Simulation summary

We ran LDA on a two-dimensional crystal of CaS2O6 [R3] (2 ML) and found that its cleavage energy is 0.15 J m-2.
We ran LDA+U on a nickel substitutional on hafnium in cubic hafnium(IV) nitride (1-in-12 replacement) and found that its calculated highest occupied to lowest unoccupied eigenvalue gap is 0.000 eV.
When the (010) surface of Pb4SSeTe2 [Cm] (4.4 Å film) is calculated with GGA-PBEsol, the E_vac − E_VBM is 4.66 eV.
When the (100) surface of Sc4AsSe3 [I4/mmm] (film thickness 5.4 Å) is calculated with r²SCAN (remark: doubtful), the N(E) within ~0.2 eV of EF is 0.558 states/eV per atom.